monoclinic Sr2Ru3O8 (space group C2/m), neutral missing ruthenium atom (site 2 of 2), 26-site supercell by r²SCAN (remark: doubtful) → density of states within about 0.4 eV of the Fermi energy 0.222 states/eV per atom, electron spin polarization in an energy window around EF -31.23 %, total magnetic moment per cell 7.987 Bohr magnetons, max. atomic spin moment ms 1.477 Bohr magnetons